Calculations on an added cobalt atom in amorphous SiO2 of normal density made by bond switching (q = +2 e, Fermi level in mid-gap, arithmetic mean over the global-minimum sites of the cells) with DD-PBE0 on r2SCAN geometries (remark: not checked against measurements; the glass is a bond-switching model) yield an incorporation energy relative to an isolated Co atom of -1.79 eV. With DD-r2SCAN, we obtain for a Cu(Ti) center in rutile titanium dioxide (P42/mnm, No. 136) (total spin moment of 4 μB in the +1 charge state and 3 μB in the 0 charge state) (remark: the same atoms are lower as another defect; depends on the cell's size; such values missed their lab check) a photon energy of vertical emission on electron capture at charge +1, if radiative of 1.81 eV. Calculations on the reaction AlH3(N(CH3)3)* → AlH2(N(CH3)3)* + H* on Al-terminated RuAl(100) precovered with 2.5 Me-amd per nm² (1.61 nm² cell, Me-amd: N,N'-dimethylacetamidinate) with RPBE//rev-vdW-DF2 (remark: any barrier to entering the layer is left out) yield a saddle-point energy with respect to the gaseous reactant of 0.95 eV. With harmonic transition-state theory on rev-vdW-DF2, we obtain for the reaction CH3CH2I* → CH2CH2I* + H* on Ir(111) precovered with 1.9 (MeCp) per nm² (1.61 nm² cell) (remark: this method missed its lab check on clean surfaces' barriers; any barrier to entering the layer is left out; further bonds break past the saddle) a log10(reaction probability per collision from the gas) at 300 °C, site blocking by the layer ignored of 0.0.